ordered NaAlTe0.5S1.5 [C2, monoclinic] / r²SCAN+rVV10 / calculated spin-orbit-corrected direct band-gap energy: 3.69 eV